DFT results

Task: estimate the r²SCAN+rVV10 with HSE06 band edges result for cubic SrMg(110) on monoclinic gadolinium niobate (110) (remark: this method failed a lab check: a barrier's change between two metals on one substrate; 4f levels left out).
Answer: φBn 0.455 eV and φBp 4.73 eV

Task: estimate the r²SCAN with HSE06 band edges result for the cadmium selenide (0001)/tantalum nitride interface (remark: this method failed a lab check: a barrier's change between two contacts on one III–V crystal; this method failed a lab check: a barrier's change between two nitrides or other such compounds on Si or Ge).
Answer: φBn 0.136 eV and φBp 1.28 eV

Q: What does r²SCAN+rVV10 with HSE06 band edges give for Pt(001) on Nb2O5(110) (B-type pentoxide structure)?
A: The φBn is 1.59 eV.

Q: What does r²SCAN+rVV10 with HSE06 band edges give for a titanium carbide (100) contact to monolayer gallium telluride (remark: this method failed a lab check: a barrier's change between two contacts, against spectra)?
A: The φBn is 0.926 eV and the φBp is 1.20 eV.

Task: estimate the r²SCAN+rVV10 with HSE06 band edges result for face-centered cubic silver(110) on enargite Cu3AsS4(010) (remark: this method failed a lab check: a barrier's change between two metals on one substrate).
Answer: φBn 0.444 eV and φBp 0.525 eV

Q: What does r²SCAN+rVV10 with HSE06 band edges give for monolayer PdSe2 on Bi(0001) (remark: this method failed a lab check: a barrier's change between two contacts, against spectra)?
A: The φBn is 0.727 eV and the φBp is 1.52 eV.

Q: What does r²SCAN+rVV10 with HSE06 band edges give for Fm-3m Au(111) on Fm-3m BaF2(111) (remark: this method failed a lab check: a barrier's change between two metals on one substrate)?
A: The φBn is 4.32 eV and the φBp is 4.51 eV.

Task: estimate the r²SCAN+rVV10 with HSE06 band edges result for Im-3m W(110) on F-43m ZnTe(110) (remark: this method failed a lab check: a barrier's change between two metals on one substrate).
Answer: φBn 0.573 eV and φBp 1.46 eV

Task: estimate the r²SCAN+rVV10 with HSE06 band edges result for iridium(111) deposited on β-gallia-structured gallium oxide (010).
Answer: φBn 1.39 eV
In experiments on Ir on Ga2O3 (β), the Schottky barrier for electrons is 1.29 eV (n-type, e-beam evaporated contact, ideality factor 1.45, I-V).

Task: estimate the r²SCAN+rVV10 with HSE06 band edges result for bcc vanadium(110) on monoclinic Gd3BiO3(20-1) (remark: this method failed a lab check: a barrier's change between two metals on one substrate; 4f levels left out).
Answer: φBn 0.919 eV and φBp -0.298 eV

Task: estimate the r²SCAN with HSE06 band edges result for the zinc sulfide (110)/gadolinium interface (remark: this method failed a lab check: a barrier's change between two contacts on one III–V crystal; this method failed a lab check: a barrier's change between two nitrides or other such compounds on Si or Ge; 4f levels left out).
Answer: φBn 0.652 eV and φBp 2.71 eV

Q: What does r²SCAN+rVV10 with HSE06 band edges give for hexagonal chromium aluminum carbide (0001) on rock-salt lithium fluoride (100) (remark: this method failed a lab check: a barrier's change between two metals on one substrate)?
A: The φBn is 4.62 eV and the φBp is 7.23 eV.

Q: What does r²SCAN with HSE06 band edges give for the SiGe(001)/beryllium interface (remark: this method failed a lab check: a barrier's change between two contacts on one III–V crystal; this method failed a lab check: a barrier's change between two nitrides or other such compounds on Si or Ge)?
A: The φBn is 0.773 eV and the φBp is 0.261 eV.

Q: What does r²SCAN+rVV10 with HSE06 band edges give for hexagonal palladium silicide (10-10) on cubic carbon(110), lattice match 2 (remark: this method failed a lab check: a barrier's change between two metals on one substrate)?
A: The φBn is 4.16 eV and the φBp is 1.14 eV.

Task: estimate the r²SCAN with HSE06 band edges result for PtGe2 on Si(001).
Answer: φBn 0.720 eV and φBp 0.399 eV

Task: estimate the r²SCAN+rVV10 with HSE06 band edges result for fcc rhodium(100) on rock-salt magnesium oxide (100) (remark: this method failed a lab check: a barrier's change between two metals on one substrate).
Answer: φBn 3.73 eV and φBp 2.97 eV

Task: estimate the r²SCAN+rVV10 with HSE06 band edges result for fcc gold(111) on cubic carbon(111) (remark: this method failed a lab check: a barrier's change between two metals on one substrate).
Answer: φBn 4.16 eV and φBp 1.14 eV
As measured, Au on C (diamond) has a Schottky barrier for holes of 1.71 eV (300 K).

Q: What does r²SCAN with HSE06 band edges give for the beryllium telluride (110)/lithium interface (remark: this method failed a lab check: a barrier's change between two contacts on one III–V crystal; this method failed a lab check: a barrier's change between two nitrides or other such compounds on Si or Ge)?
A: The φBn is 0.357 eV and the φBp is 2.05 eV.

Task: estimate the r²SCAN+rVV10 with HSE06 band edges result for tetragonal molybdenum dioxide (100) on orthorhombic AlGaN2(100) [wurtzite (11-20)], lattice match 2 (remark: this method failed a lab check: a barrier's change between two metals on one substrate).
Answer: φBn 2.30 eV and φBp 2.09 eV

Q: What does r²SCAN+rVV10 with HSE06 band edges give for orthorhombic hafnium monosilicide (001) on cubic carbon(110), lattice match 2 (remark: this method failed a lab check: a barrier's change between two metals on one substrate)?
A: The φBn is 4.04 eV and the φBp is 1.27 eV.

Task: estimate the r²SCAN+rVV10 with HSE06 band edges result for a titanium diselenide contact to monolayer titanium trisulfide (remark: this method failed a lab check: a barrier's change between two contacts, against spectra).
Answer: φBn 0.739 eV and φBp 0.377 eV

Q: What does r²SCAN+rVV10 with HSE06 band edges give for P6/mmm TaB2(10-12) on F-43m BP(100), fit 2 (remark: this method failed a lab check: a barrier's change between two metals on one substrate)?
A: The φBn is 1.26 eV and the φBp is 0.689 eV.

Q: What does r²SCAN with HSE06 band edges give for the cadmium selenide (000-1)/bismuth interface (remark: this method failed a lab check: a barrier's change between two contacts on one III–V crystal; this method failed a lab check: a barrier's change between two nitrides or other such compounds on Si or Ge)?
A: The φBn is 0.290 eV and the φBp is 1.13 eV.

Q: What does r²SCAN+rVV10 with HSE06 band edges give for β-W(100) on hexagonal aluminum nitride (10-10) (remark: this method failed a lab check: a barrier's change between two metals on one substrate)?
A: The φBn is 2.51 eV and the φBp is 3.13 eV.